{"formula": "rhombohedral Al2 C3 Hf2 Ti3", "sg": "R3m, No. 160", "case": "N_C defect (next to 6 Hf), 1 in 12", "xc": "r2SCAN", "remark": "doubtful", "substitution energy [eV]": -1.97}
{"formula": "trigonal Hf2 S1 Se5 Ti1", "sg": "P3m1, No. 156", "case": "As_S defect, 1 in 4", "xc": "rev-vdW-DF2", "remark": "doubtful: it includes the strain energy of another functional's geometry", "substitution energy [eV]": 2.58}
{"formula": "γ-GaSe", "sg": "R3m", "case": "Ta substituting for Ga (site 2 of 2), 1 in 14", "xc": "LDA", "remark": "doubtful: it includes the strain energy of another functional's geometry", "substitution energy [eV]": 2.96}
{"formula": "BaLa2RuO6", "sg": "R-3", "case": "Lu substituting for La, 1 in 8", "xc": "PBEsol", "substitution energy [eV]": 0.11}